DFT results

* GeS2 (amorphous), reaction S-S + HBr → S-Br + H-S of one molecule with one S-S bond, at one 2.06 Å bond picked for a low product, with the attacked S bonded to 1 S and 1 Ge, and the leaving S to 1 S and 1 Ge at an angle of 114° to the bond: rev-vdW-DF2 on r²SCAN+rVV10 geometries (remark: barely checked against measurements; a learned potential made the glass; probably about 0.2 eV too low, to judge by coupled cluster on molecules) reaction barrier measured from the free molecule and the empty glass 1.09 eV, E_act with respect to the molecule's most favorable state next to the bond 1.61 eV
* near-interface Si dangling bond with one Si–Si and two Si–O back bonds in a stack of SiO2 on Si0.75Ge0.25(110) coherently strained to Si, 1.4 Å into the amorphous SiO2 from interface 1, total charge 0, reaction: Si-Cl + H2O → Si-OH + HCl: r2SCAN (remark: one path at one site in one model; not checked against measurements) E(initial) w.r.t. isolated passivated site (q = 0) + gas-phase H2O -0.27 eV, E_final − [E(isolated neutral passivated site) + E(H2O, gas)] -0.30 eV